Computed values

- Ti5In2N3 (space group R-3m, #166): DFT-r2SCAN highest phonon energy 72 meV
- NiAs-type AlP (space group P63/mmc, #194): DFT-r2SCAN highest phonon energy 57 meV
- Ti2HfN3 (space group Immm, #71): DFT-r2SCAN highest phonon energy 83 meV
- Al9Ag2Y3 (space group Immm, #71): DFT-r2SCAN highest phonon energy 48 meV
- RhMg2 (space group I4/mmm, #139): DFT-r2SCAN highest phonon energy 43 meV
- Ag3La2Sr (space group P4/mmm, #123): DFT-r2SCAN highest phonon energy 15 meV
- beta-InSe, n-type conduction: PBEsol on HSE06 bands highest phonon energy 28 meV
- ZrSc4N5 (space group Immm, #71): DFT-r2SCAN highest phonon energy 79 meV
- ZrCuSiP (space group P4/nmm): DFT-r2SCAN highest phonon energy 46 meV
- TaSiAs (space group P4/nmm): DFT-r2SCAN highest phonon energy 58 meV
- Ti4GeC3 MAX phase: DFT-r2SCAN highest phonon energy 88 meV
- YSi3 (space group I4/mmm): DFT-r2SCAN highest phonon energy 50 meV
- Sr2IrPt3Al4 (space group P-4m2): PBEsol + SOC highest phonon energy 44 meV
- B2 CdTm: DFT-r2SCAN highest phonon energy 16 meV
- Pt3CaP (space group P4/nmm, #129): PBEsol + SOC highest phonon energy 59 meV
- PtBaSi3 (space group I4mm, #107): PBEsol + SOC highest phonon energy 46 meV